orthorhombic Ag4Au8Si (space group Pmm2) by r2SCAN → average QTAIM atomic volume of Ag 16.5 Å3, average QTAIM atomic volume of Au 19.7 Å3, average QTAIM atomic volume of Si 12.9 Å3
triclinic C12H10BrNO (space group P-1) by r²SCAN+rVV10 → average QTAIM atomic volume of C 10.3 Å3, average QTAIM atomic volume of H 6.0 Å3, average QTAIM atomic volume of O 17.5 Å3, average QTAIM atomic volume of N 21.7 Å3, average QTAIM atomic volume of Br 36.6 Å3
Ta4CN3 (space group Pm-3m) by r2SCAN → average QTAIM atomic volume of Ta 10.8 Å3, average QTAIM atomic volume of C 11.4 Å3, average QTAIM atomic volume of N 10.4 Å3
orthorhombic ScZrPtZn (space group Pmmm) by r2SCAN → average QTAIM atomic volume of Sc 11.0 Å3, average QTAIM atomic volume of Zr 14.7 Å3, average QTAIM atomic volume of Pt 27.5 Å3, average QTAIM atomic volume of Zn 19.8 Å3
Am2(C2O4)3·6H2O (space group P-1) by r²SCAN+rVV10 → average QTAIM atomic volume of Am 16.7 Å3, average QTAIM atomic volume of H 1.8 Å3, average QTAIM atomic volume of C 5.0 Å3, average QTAIM atomic volume of O 16.1 Å3
tetragonal YAgIn2 (space group P4/mmm) by r2SCAN → average QTAIM atomic volume of Y 16.6 Å3, average QTAIM atomic volume of Ag 24.1 Å3, average QTAIM atomic volume of In 25.9 Å3
cubic CaLaGa2 (space group Fm-3m) by r2SCAN → average QTAIM atomic volume of Ca 14.8 Å3, average QTAIM atomic volume of La 25.0 Å3, average QTAIM atomic volume of Ga 31.5 Å3
orthorhombic KCaNb2O6F (space group Imma) by r2SCAN → average QTAIM atomic volume of K 16.7 Å3, average QTAIM atomic volume of Ca 12.3 Å3, average QTAIM atomic volume of Nb 8.9 Å3, average QTAIM atomic volume of O 14.2 Å3, average QTAIM atomic volume of F 14.9 Å3
Ca2NiAl4Sn2 (space group I4/mmm) by r2SCAN → average QTAIM atomic volume of Ca 14.7 Å3, average QTAIM atomic volume of Ni 28.9 Å3, average QTAIM atomic volume of Al 12.1 Å3, average QTAIM atomic volume of Sn 41.5 Å3
tetragonal YSc2In9 (space group P4/mmm) by r2SCAN → average QTAIM atomic volume of Y 17.1 Å3, average QTAIM atomic volume of Sc 13.4 Å3, average QTAIM atomic volume of In 26.2 Å3
orthorhombic Ba2Pd5In3 (space group Ibam) by r2SCAN → average QTAIM atomic volume of Ba 26.1 Å3, average QTAIM atomic volume of Pd 23.9 Å3, average QTAIM atomic volume of In 21.5 Å3
cubic CaAg3O4 (space group Pm-3n) by r2SCAN → average QTAIM atomic volume of Ag 15.7 Å3, average QTAIM atomic volume of Ca 12.0 Å3, average QTAIM atomic volume of O 12.0 Å3